DFT results

Calculations on a (110)-cut slab of AuCu (approximately 10 Å thick, with Ti on the outermost Au sites) with PBE yield an E_vac − EF of 3.98 eV.
Calculations on Pt substituting for Ru in RuNiGe2 (space group Pmn21) (1 in 8) with r2SCAN yield a ΔE_sub of 0.01 eV.